At the DFT (r2SCAN) level, a Ga vacancy with added H near the interface of Si$_3$N$_4$ on the polar faces of Al$_{0.25}$Ga$_{0.75}$N (site in Al$_{0.25}$Ga$_{0.75}$N, distance to interface 1 = 3.2 Å, Al$_{0.25}$Ga$_{0.75}$N(0001) metal face next to Si$_3$N$_4$) (remark: one site in one model; the defect moves or rebonds away from this site; includes a wider rearrangement of the stack; not checked against measurements) shows a hydrogen binding energy relative to the interstitial 5.8 Å inside Al$_{0.25}$Ga$_{0.75}$N, with the Fermi level at the valence band maximum of Al$_{0.25}$Ga$_{0.75}$N (positive if bound) of 0.81 eV.